Simulation summary

formula	system	theory	remark	result
bare InAs(110)	etch step CH2F2(g) → CH2F (on 1 As) + F (on 1 In) (CH2F2 breaking its C-F bond), 1.57 nm² cell	r²SCAN+rVV10	its k-points omit Γ, so the gap may be too wide	vacuum-aligned HOMO level of the starting slab -5.40 eV; vacuum-referenced lowest unoccupied eigenvalue of the slab prior to the step -3.72 eV
H:Si(001)-2×1	reaction CH3(g) + H* → CH4(g) (abstraction by a radical) at a surface Ge atom next to Si, 2.36 nm² surface cell	r²SCAN+rVV10	its k-points omit Γ, so the gap may be too wide	vacuum-referenced highest occupied level of the unreacted slab -5.38 eV; lowest unoccupied eigenvalue of the slab prior to the step (E_vac = 0) -3.39 eV; vacuum-referenced highest occupied level of the reacted slab once any volatile product has desorbed -5.09 eV
β-Si3N4(0001) slab with 6.0 OH and 6.0 NH surface sites per nm²	reaction O-H* + Si2Cl6 → O-Si(SiCl3)Cl2* + HCl (first ligand exchange; SiCl3 = trichlorosilyl), 1.50 nm² surface cell	r²SCAN+rVV10	one edge is a state of the slab's back	vacuum-referenced highest occupied level of the unreacted slab -6.62 eV; lowest unoccupied eigenvalue of the slab prior to the step (E_vac = 0) -2.00 eV; vacuum-referenced highest occupied level of the reacted slab once any volatile product has desorbed -6.49 eV; E_LUMO − E_vac of the slab after reaction, with any gaseous byproduct removed -1.89 eV
α-cristobalite SiO2(101) with a single-silanol density of 4.9 nm⁻²	reaction O-SnMe(NMe2)2* + NH3 → O-SnMe(NH2)(NMe2)* + HNMe2 (co-reactant's ligand exchange; following O-H* + SnMe(NMe2)3 → O-SnMe(NMe2)2* + HNMe2; the grafted Sn is bonded to one O of the surface), 1.63 nm² surface cell	r²SCAN+rVV10	-	vacuum-referenced highest occupied level of the reacted slab once any volatile product has desorbed -6.08 eV; E_LUMO − E_vac of the slab after reaction, with any gaseous byproduct removed -1.40 eV; Δμ_⊥ per cell after the step vs. the surface before it (positive outward, any gas product removed) 0.07 e Å
hydroxylated bixbyite In2O3 (111) surface at a bridging-OH density of 3.4 nm⁻²	etch step *In + *OH + HF(g) → *In-F + H2O(g) (HF turning OH into H2O), 1.78 nm² supercell	r²SCAN+rVV10	-	vacuum-aligned HOMO level of the starting slab -5.78 eV; vacuum-referenced lowest unoccupied eigenvalue of the slab prior to the step -4.04 eV; vacuum-referenced energy of the slab's highest occupied state after reaction and desorption of any volatile product -6.02 eV; vacuum-referenced energy of the slab's lowest unoccupied state after reaction and desorption of any volatile product -4.28 eV
Si(100)-(2×1), with one NH2 and one H on each dimer, and every NH2 on the same side of the row	reaction N-H* + ZrCp(NMe2)3 → N-Zr(C5H5)(NMe2)2* + HNMe2 (first ligand exchange), 1.18 nm² cell	r²SCAN+rVV10	its k-points omit Γ, so the gap may be too wide	vacuum-referenced highest occupied level of the unreacted slab -4.53 eV; lowest unoccupied eigenvalue of the slab prior to the step (E_vac = 0) -3.01 eV; vacuum-referenced highest occupied level of the reacted slab once any volatile product has desorbed -4.11 eV
wurtzite-phase ZnO (10-10) surface without adsorbates	etch step F2(g) → 2 F (each on 2 Zn) (F2 breaking its F-F bond), 1.34 nm² supercell	r²SCAN+rVV10	-	vacuum-aligned HOMO level of the starting slab -5.91 eV; vacuum-referenced lowest unoccupied eigenvalue of the slab prior to the step -4.68 eV; Δμ_z per cell (surface with adsorbed products − initial surface, z pointing out of the surface) -0.67 e Å
otherwise clean GaP(001)-2×4 with mixed dimers	reaction PH3(g) + Cl* → PH2* + HCl(g) (exchange with a surface group; the molecule's H atom bonds to the surface group's Cl atom, and the rest of the molecule stays on the surface) at a surface Ga atom, a neighbouring P bears H, 2.36 nm² cell	r²SCAN+rVV10	its k-points omit Γ, so the gap may be too wide	vacuum-referenced highest occupied level of the unreacted slab -5.22 eV; lowest unoccupied eigenvalue of the slab prior to the step (E_vac = 0) -3.76 eV; vacuum-referenced highest occupied level of the reacted slab once any volatile product has desorbed -4.90 eV
pristine (110) facet of AlAs	reaction Zn (adatom) + Al (top layer) → Zn (top layer) + Al (adatom) (incorporation of an adatom), 1.36 nm² surface cell	r²SCAN+rVV10	its k-points omit Γ, so the gap may be too wide	highest occupied level of the slab (with Zn as an adatom, relative to vacuum) -5.41 eV; lowest unoccupied level of the slab (with Zn as an adatom, relative to vacuum) -3.79 eV; highest occupied level of the slab (with Zn in the top layer, and the Al atom that it displaced as an adatom nearby, relative to vacuum) -5.42 eV; lowest unoccupied level of the slab (with Zn in the top layer, and the Al atom that it displaced as an adatom nearby, relative to vacuum) -3.70 eV
bare amorphous InGaZnO4	reaction N2H4 → NHNH2* + H* (dissociative adsorption), 1.16 nm² cell	r²SCAN+rVV10	one patch of a glass that a learned potential made	vacuum-referenced highest occupied level of the unreacted slab -7.25 eV; lowest unoccupied eigenvalue of the slab prior to the step (E_vac = 0) -5.33 eV; outward dipole change Δμ per cell (TS − initial surface) 0.72 e Å
hydroxylated m-ZrO2(-111) slab carrying 4.5 bridging OH groups per square nanometre	reaction O-H* + (O)2Zr(NEtMe)2* → (O)3Zr(NEtMe)* + HNEtMe (later ligand exchange; following O-H* + Zr(NEtMe)4 → O-Zr(NEtMe)3* + HNEtMe and then O-H* + O-Zr(NEtMe)3* → (O)2Zr(NEtMe)2* + HNEtMe; the grafted Zr is bonded to four O of the surface), 1.33 nm² surface cell	r²SCAN+rVV10	may be largely strain	vacuum-referenced highest occupied level of the reacted slab once any volatile product has desorbed -5.13 eV; E_LUMO − E_vac of the slab after reaction, with any gaseous byproduct removed -1.95 eV; Δμ_⊥ per cell after the step vs. the surface before it (positive outward, any gas product removed) 0.05 e Å
hydroxylated α-Al2O3(0001) surface bearing 15.3 bridging OH per nm²	reaction O-H* + Mg(EtCp)2 → O-Mg(EtCp)* + EtCpH (first ligand exchange), 1.37 nm² surface cell	r²SCAN+rVV10	-	vacuum-referenced highest occupied level of the unreacted slab -5.57 eV; lowest unoccupied eigenvalue of the slab prior to the step (E_vac = 0) -0.60 eV; vacuum-referenced highest occupied level of the reacted slab once any volatile product has desorbed -5.18 eV; E_LUMO − E_vac of the slab after reaction, with any gaseous byproduct removed -1.18 eV
hydroxylated MgO(111), with 13.1 bridging OH per nm²	reaction O-H* + O-Mg(EtCp)* → (O)2Mg* + EtCpH (later ligand exchange; following O-H* + Mg(EtCp)2 → O-Mg(EtCp)* + EtCpH; the grafted Mg is bonded to one O and two OH of the surface), 0.91 nm² surface cell	r²SCAN+rVV10	-	vacuum-referenced highest occupied level of the unreacted slab -5.17 eV; lowest unoccupied eigenvalue of the slab prior to the step (E_vac = 0) -2.21 eV; vacuum-referenced highest occupied level of the reacted slab once any volatile product has desorbed -3.78 eV; E_LUMO − E_vac of the slab after reaction, with any gaseous byproduct removed -0.99 eV
bare (110)-oriented GaAs substrate	etch step (*AsH)(*F)GaF2 → the surface without it + GaF3(g) (GaF3 leaving; once the site has reacted with 3 HF), 1.35 nm² supercell	r²SCAN+rVV10	its k-points omit Γ, so the gap may be too wide	vacuum-aligned HOMO level of the starting slab -6.05 eV; vacuum-referenced lowest unoccupied eigenvalue of the slab prior to the step -4.33 eV; vacuum-referenced energy of the slab's highest occupied state after reaction and desorption of any volatile product -5.25 eV; vacuum-referenced energy of the slab's lowest unoccupied state after reaction and desorption of any volatile product -3.56 eV
hydroxylated monoclinic HfO2(-111), with 2.3 terminal OH and 2.3 bridging OH per nm²	reaction O-AlMe2* + H2O → O-AlMe(OH)* + CH4 (co-reactant's ligand exchange; following O-H* + AlMe3 → O-AlMe2* + CH4; the grafted Al is bonded to one O and one OH of the surface), 1.31 nm² cell	r²SCAN+rVV10	-	vacuum-referenced highest occupied level of the reacted slab once any volatile product has desorbed -6.84 eV; E_LUMO − E_vac of the slab after reaction, with any gaseous byproduct removed -2.01 eV; Δμ_⊥ per cell after the step vs. the surface before it (positive outward, any gas product removed) 0.14 e Å
bare (10-10)-oriented AlN substrate	etch step SF6(g) → 3 F (each on 1 Al) + SF3 (on 1 N) (SF6 breaking its S-F bond), 0.93 nm² supercell	r²SCAN+rVV10	-	vacuum-aligned HOMO level of the starting slab -5.84 eV; vacuum-referenced lowest unoccupied eigenvalue of the slab prior to the step -2.73 eV; dipole change Δμ per cell along the outward surface normal (TS minus starting surface) 0.39 e Å
amorphous Si2N2O surface bearing 1.7 NH2 groups, 3.4 OH groups and 3.4 NH groups per square nanometer	etch step (*N)(*O)2SiF + HCl(g) → (*N)(*O)SiClF + *OH (HCl breaking the Si-O back bond), at the reacting Si, whose initial neighbours F, O, O and N sit at 1.59, 1.62, 1.62 and 1.70 Å, with cleavage of the 1.62 Å bond, lateral cell area 1.18 nm²	r²SCAN+rVV10	one patch of a glass that a learned potential made; one site of one small amorphous model; the surface is metastable, as it has a lower form	vacuum-aligned HOMO level of the starting slab -6.01 eV; vacuum-referenced lowest unoccupied eigenvalue of the slab prior to the step -1.52 eV; dipole change Δμ per cell along the outward surface normal (TS minus starting surface) -0.39 e Å; transition-state Hirshfeld charge of the reacting oxygen atom -0.17 e
hydroxylated β-Ga2O3(010), with 5.8 terminal OH and 5.8 bridging OH per nm²	reaction O-H* + ZnEt2 → O-ZnEt* + C2H6 (first ligand exchange), 1.37 nm² surface cell	r²SCAN+rVV10	-	vacuum-referenced highest occupied level of the unreacted slab -6.92 eV; lowest unoccupied eigenvalue of the slab prior to the step (E_vac = 0) -3.52 eV; outward dipole change Δμ per cell (TS − initial surface) -0.12 e Å
H/Ge(111) at a coverage of one H on every top-layer Ge atom	etch step (*Ge)SiI3 + HCl(g) → *GeH + SiI3Cl(g) (HCl breaking the last Si-Ge back bond), 1.25 nm² supercell	r²SCAN+rVV10	its k-points omit Γ, so the gap may be too wide	vacuum-aligned HOMO level of the starting slab -4.91 eV; vacuum-referenced lowest unoccupied eigenvalue of the slab prior to the step -3.42 eV; vacuum-referenced energy of the slab's highest occupied state after reaction and desorption of any volatile product -4.69 eV
H:Si(001)-2×1	neutral Ga atom on Si's site, 2.36 nm² surface cell	r²SCAN+rVV10	its k-points omit Γ, so the gap may be too wide	highest occupied level of the slab (with Ga in the top atomic layer, without that site's H, relative to vacuum) -4.96 eV; lowest unoccupied level of the slab (with Ga in the top atomic layer, without that site's H, relative to vacuum) -3.64 eV